DFT results

When Co6NiTa2V2 (P3m1) (-4.5% biaxial strain in the (0001) plane, other dimensions held) is calculated with HSE06 hybrid DFT, the DOS near E_F (about ±0.4 eV) is 0.359 states/eV per atom.